Formula  Space group  Case  Method  Cell volume per atom [Å3/atom]
Al3B2  Pmmm  non-spin-polarized  r2SCAN  11